Calculated properties

When the gas-phase electron-impact dissociative ionization TiFCl + e⁻ → Cl⁺ + TiF + 2e⁻ is calculated with PBE0-D3(BJ)//ωB97X-D3(BJ) (remark: not checked against measurements), the thermochemical threshold energy at 0 K is 17.86 eV.
When ion-pair production in the gas phase (e + InH<sub>3</sub>(NH<sub>3</sub>) → InH<sub>2</sub>(NH<sub>3</sub>)⁺ + H⁻ + e) is calculated with r²SCAN-D4//ωB97X-D3(BJ) (remark: not checked against measurements), the thermochemical threshold energy at 0 K is 8.08 eV.
When the gas-phase dissociative ionization e⁻ + BHEt → BH⁺ + C2H5 + 2 e⁻ is calculated with ωB97M-V//ωB97X-D3(BJ) (remark: not checked against measurements), the thermochemical threshold energy at 0 K is 13.14 eV.
When the gas-phase ion-pair formation e⁻ + TeCl(OMe) → Te(OMe)⁺ + Cl⁻ + e⁻ is calculated with B2GP-PLYP-D3(BJ)//ωB97X-D3(BJ) (remark: not checked against measurements), the thermochemical threshold energy at 0 K is 7.40 eV.
We ran PBE0-D3(BJ)//ωB97X-D3(BJ) on the gas-phase dissociative ionization e⁻ + Hf(NH2)3(NMe2) → Hf(NH2)2(NMe2)⁺ + NH2 + 2 e⁻ (remark: not checked against measurements) and found that its thermochemical threshold energy at 0 K is 10.00 eV.
When the gas-phase dissociative electron attachment e⁻ + ZrCl2Br → ZrClBr + Cl⁻ is calculated with B2GP-PLYP-D3(BJ)//ωB97X-D3(BJ) (remark: not checked against measurements), the thermochemical threshold energy at 0 K is 1.77 eV.
We ran CCSD(T)//ωB97X-D3(BJ) on the gas-phase dissociative ionization e⁻ + CaS → Ca⁺ + S + 2 e⁻ (remark: not checked against measurements) and found that its thermochemical threshold energy at 0 K is 9.29 eV.
When the InCl<sub>2</sub>⁺ + NH<sub>3</sub> + 2e⁻ channel in electron ionization of gas-phase InCl<sub>2</sub>(NH<sub>3</sub>) is calculated with PBE0-D3(BJ)//ωB97X-D3(BJ) (remark: not checked against measurements), the thermochemical threshold energy at 0 K is 9.02 eV.
We ran CCSD(T)//ωB97X-D3(BJ) on the gas-phase dissociative ionization e⁻ + InH3(NMe3) → InH3 + NMe3⁺ + 2 e⁻ (remark: not checked against measurements) and found that its thermochemical threshold energy at 0 K is 8.82 eV.
We ran ωB97M-V//ωB97X-D3(BJ) on CH⁻ formation from C<sub>2</sub>HF by gas-phase DEA with loss of neutral CF (parent molecule: fluoroacetylene) (remark: not checked against measurements) and found that its thermochemical threshold energy at 0 K is 6.22 eV.
We ran CCSD(T)//ωB97X-D3(BJ) on dissociative electron capture by gaseous ZrCl<sub>2</sub>Br<sub>2</sub> to give ZrClBr<sub>2</sub>⁻ and atomic chlorine (remark: not checked against measurements; a ground state's spin is unsure) and found that its thermochemical threshold energy at 0 K is 3.44 eV.
When the gas-phase dissociative ionization e⁻ + AlMe2(AsH3) → AlMe(AsH3)⁺ + CH3 + 2 e⁻ is calculated with B2GP-PLYP-D3(BJ)//ωB97X-D3(BJ) (remark: not checked against measurements), the thermochemical threshold energy at 0 K is 8.69 eV.
We ran PBE0-D3(BJ)//ωB97X-D3(BJ) on the gas-phase dissociative ionization e⁻ + GeMeBr3 → GeMeBr2 + Br⁺ + 2 e⁻ (remark: not checked against measurements) and found that its thermochemical threshold energy at 0 K is 15.07 eV.
When the gas-phase dissociative ionization e⁻ + ReO2Cl2 → ReOCl2⁺ + O + 2 e⁻ is calculated with B2GP-PLYP-D3(BJ)//ωB97X-D3(BJ) (remark: not checked against measurements; a ground state's spin is unsure), the thermochemical threshold energy at 0 K is 14.96 eV.
We ran ωB97M-V//ωB97X-D3(BJ) on the GeF(NH<sub>2</sub>)<sub>2</sub>⁺ + NH<sub>2</sub> + 2e⁻ channel in electron ionization of gas-phase GeF(NH<sub>2</sub>)<sub>3</sub> (remark: not checked against measurements) and found that its thermochemical threshold energy at 0 K is 10.87 eV.
We ran ωB97M-V//ωB97X-D3(BJ) on the gas-phase dissociative ionization e⁻ + GaMe3(OH2) → GaMe3 + H2O⁺ + 2 e⁻ (remark: not checked against measurements) and found that its thermochemical threshold energy at 0 K is 12.86 eV.
When dissociative electron capture by gaseous LuOCl to give LuCl⁻ and atomic oxygen is calculated with B2GP-PLYP-D3(BJ)//ωB97X-D3(BJ) (remark: not checked against measurements), the thermochemical threshold energy at 0 K is 5.26 eV.
When the gas-phase electron-impact dissociative ionization NiO<sub>2</sub> + e⁻ → O⁺ + NiO + 2e⁻ is calculated with ωB97M-V//ωB97X-D3(BJ) (remark: not checked against measurements; unsure, as CCSD(T) disagrees; a ground state's spin is unsure), the thermochemical threshold energy at 0 K is 16.79 eV.
When the gas-phase dissociative electron attachment e⁻ + GaMe2(NH2) → GaMe(NH2) + CH3⁻ is calculated with CCSD(T)//ωB97X-D3(BJ) (remark: not checked against measurements), the thermochemical threshold energy at 0 K is 3.26 eV.
We ran CCSD(T)//ωB97X-D3(BJ) on dissociative electron capture by gaseous AsHBr to give AsBr⁻ and atomic hydrogen (remark: not checked against measurements) and found that its thermochemical threshold energy at 0 K is 1.34 eV.
When the gas-phase electron-impact dissociative ionization Al(NH<sub>2</sub>) + e⁻ → NH<sub>2</sub>⁺ + Al + 2e⁻ is calculated with PBE0-D3(BJ)//ωB97X-D3(BJ) (remark: not checked against measurements), the thermochemical threshold energy at 0 K is 15.30 eV.
When the gas-phase dissociative electron attachment e⁻ + mmp → CH3OCH2C(CH3)2 + O⁻ (parent molecule: 1-methoxy-2-methyl-2-propoxyl radical) is calculated with ωB97M-V//ωB97X-D3(BJ) (remark: not checked against measurements), the thermochemical threshold energy at 0 K is 2.55 eV.
When the gas-phase dissociative electron attachment e⁻ + TaCl4 → TaCl3 + Cl⁻ is calculated with ωB97M-V//ωB97X-D3(BJ) (remark: not checked against measurements; a ground state's spin is unsure; spin-contaminated), the thermochemical threshold energy at 0 K is 0.68 eV.
When the gas-phase electron-impact dissociative ionization e + WCl<sub>4</sub>(OH) → WCl<sub>3</sub>(OH)⁺ + Cl + 2e is calculated with B2GP-PLYP-D3(BJ)//ωB97X-D3(BJ) (remark: not checked against measurements), the thermochemical threshold energy at 0 K is 10.82 eV.